Computed values

AlCl + H → Al + HCl (all species adsorbed on Rh(111)) | harmonic transition-state theory on r2SCAN+rVV10//rev-vdW-DF2 (remark: the same calculation in rev-vdW-DF2 missed its lab check on barriers; the slab's lower magnetic state isn't used) | log10 of the forward rate constant in s⁻¹ at 200 °C, per site at unit coverages: -9.8 | log10 of the forward rate constant in s⁻¹ at 300 °C, per site at unit coverages: -5.6 | log10 of the forward rate constant in s⁻¹ at 400 °C, per site at unit coverages: -2.6 | 300 °C reverse rate constant per site at unit coverages, log10(k/s⁻¹): 12.7
reaction Cu(acac)2* → Cu(acac)* + acac* on Al-terminated θ-CuAl2(001) precovered with 1.6 acac per nm², 1.83 nm² cell, acac: acetylacetonate | harmonic transition-state theory on RPBE//rev-vdW-DF2 (remark: the surface itself rearranges; the layer rearranges into a higher form than its reference, and a lower one may exist; it may split as it lands; the barrier may be far too high, as the path may not begin at the reactant's lowest pose; the saddle has no imaginary mode on a rigid slab; may be too fast, as any rise to the separated fragments isn't counted) | log10 of the rate constant of the forward reaction in s⁻¹ at 200 °C: 3.0 | log10 of the rate constant of the forward reaction in s⁻¹ at 300 °C: 4.7 | log10 of the rate constant of the forward reaction in s⁻¹ at 400 °C: 5.8
H-transfer step from adsorbed CH<sub>3</sub>NH to the Mo(110) surface, CH<sub>3</sub>NH* → CH<sub>2</sub>NH* + H* | harmonic transition-state theory on rev-vdW-DF2 (remark: this method missed its lab check on barriers) | log10 of the rate constant of the forward reaction in s⁻¹ at 200 °C: 7.3 | log10 of the rate constant of the forward reaction in s⁻¹ at 300 °C: 8.2 | log10 of the rate constant of the forward reaction in s⁻¹ at 400 °C: 8.9 | 300 °C reverse rate constant per site at unit coverages, log10(k/s⁻¹): 2.1
CH<sub>3</sub>CCHC(ads) → CH<sub>2</sub>CCHC(ads) + H(ads) on CoSi<sub>2</sub>(110) with mixed Co/Si termination | harmonic transition-state theory on RPBE//rev-vdW-DF2 | log10 of the rate constant of the forward reaction in s⁻¹ at 200 °C: 7.0 | log10 of the rate constant of the forward reaction in s⁻¹ at 300 °C: 8.0 | log10 of the rate constant of the forward reaction in s⁻¹ at 400 °C: 8.7 | 300 °C reverse rate constant per site at unit coverages, log10(k/s⁻¹): 10.7
the reaction Al(iPr-amd)Cl2* → Al(iPr-amd)Cl* + Cl* on Al/Ni-terminated NiAl(110), iPr-amd: N,N'-diisopropylacetamidinate | harmonic transition-state theory on r2SCAN+rVV10//rev-vdW-DF2 (remark: the same calculation in rev-vdW-DF2 missed its lab check on barriers) | log10 of the rate constant of the forward reaction in s⁻¹ at 200 °C: 12.3 | log10 of the rate constant of the forward reaction in s⁻¹ at 300 °C: 12.4 | log10 of the rate constant of the forward reaction in s⁻¹ at 400 °C: 12.5 | 300 °C reverse rate constant per site at unit coverages, log10(k/s⁻¹): 9.1 | log10 of the reactive sticking coefficient at 300 °C: 0.0
SiHI<sub>3</sub>(ads) → SiHI<sub>2</sub>(ads) + I(ads) on CoSi(100) with mixed Co/Si termination | harmonic transition-state theory on rev-vdW-DF2 (remark: this method missed its lab check on barriers; an adsorbate has partly split; the barrier may be too low, as DFT didn't follow the whole path; it probably has a faster way to split) | log10 of the rate constant of the forward reaction in s⁻¹ at 200 °C: 9.7 | log10 of the rate constant of the forward reaction in s⁻¹ at 300 °C: 10.2 | log10 of the rate constant of the forward reaction in s⁻¹ at 400 °C: 10.5
scission of AlH(CH<sub>3</sub>)<sub>2</sub>Cl* into Al(CH<sub>3</sub>)<sub>2</sub>Cl* and H* on γ-TiAl(110) terminated by Al | harmonic transition-state theory on r2SCAN+rVV10//rev-vdW-DF2 (remark: the same calculation in rev-vdW-DF2 missed its lab check on barriers; a bond is so stretched that an adsorbate may be little more than its pieces; the saddle has no imaginary mode on a rigid slab; the slab's lower magnetic state isn't used) | log10 of the rate constant of the forward reaction in s⁻¹ at 200 °C: 12.0 | log10 of the rate constant of the forward reaction in s⁻¹ at 300 °C: 12.0 | log10 of the rate constant of the forward reaction in s⁻¹ at 400 °C: 12.1
CH<sub>3</sub>CH<sub>2</sub>CH<sub>2</sub>* dissociation into CH<sub>3</sub>CH<sub>2</sub>CH* and H* on the Si-terminated C49-TiSi<sub>2</sub>(021) surface (a < c < b) | harmonic transition-state theory on optB88-vdW//rev-vdW-DF2 (remark: the same calculation in rev-vdW-DF2 missed its lab check on barriers) | log10 of the rate constant of the forward reaction in s⁻¹ at 200 °C: 4.1 | log10 of the rate constant of the forward reaction in s⁻¹ at 300 °C: 5.6 | log10 of the rate constant of the forward reaction in s⁻¹ at 400 °C: 6.7 | 300 °C reverse rate constant per site at unit coverages, log10(k/s⁻¹): 8.6
reaction CH3C(CH3)CHC(CH3)CH3* → Hdmpd* + H* on Ru(10-11), Hdmpd: 2,4-dimethyl-1,3-pentadiene | harmonic transition-state theory on RPBE//rev-vdW-DF2 | log10 of the rate constant of the forward reaction in s⁻¹ at 200 °C: 13.0 | log10 of the rate constant of the forward reaction in s⁻¹ at 300 °C: 13.1 | log10 of the rate constant of the forward reaction in s⁻¹ at 400 °C: 13.1 | 300 °C reverse rate constant per site at unit coverages, log10(k/s⁻¹): 4.2
reaction WH(Cp)* → W(Cp)* + H* on W(110) | harmonic transition-state theory on optB88-vdW//rev-vdW-DF2 (remark: the same calculation in rev-vdW-DF2 missed its lab check on barriers) | log10 of the rate constant of the forward reaction in s⁻¹ at 200 °C: 8.3 | log10 of the rate constant of the forward reaction in s⁻¹ at 300 °C: 9.2 | log10 of the rate constant of the forward reaction in s⁻¹ at 400 °C: 9.8 | 300 °C reverse rate constant per site at unit coverages, log10(k/s⁻¹): 10.6
the reaction Rh(CH3)F5* → RhF5* + CH3* on Al/Rh-terminated RhAl(110) | harmonic transition-state theory on optB88-vdW//rev-vdW-DF2 (remark: the same calculation in rev-vdW-DF2 missed its lab check on barriers; the barrier may be far too high, as the path may not begin at the reactant's lowest pose; only an estimate, as no saddle converged) | log10 of the rate constant of the forward reaction in s⁻¹ at 200 °C: 7.1 | log10 of the rate constant of the forward reaction in s⁻¹ at 300 °C: 8.0 | log10 of the rate constant of the forward reaction in s⁻¹ at 400 °C: 8.6 | 300 °C reverse rate constant per site at unit coverages, log10(k/s⁻¹): -4.1
reaction CH<sub>3</sub>NH* → CH<sub>3</sub>N* + H* on Ru/Si-terminated CsCl-type RuSi(110) | harmonic transition-state theory on optB88-vdW//rev-vdW-DF2 (remark: the same calculation in rev-vdW-DF2 missed its lab check on barriers) | log10 of the rate constant of the forward reaction in s⁻¹ at 200 °C: 3.8 | log10 of the rate constant of the forward reaction in s⁻¹ at 300 °C: 5.4 | log10 of the rate constant of the forward reaction in s⁻¹ at 400 °C: 6.6 | 300 °C reverse rate constant per site at unit coverages, log10(k/s⁻¹): 2.9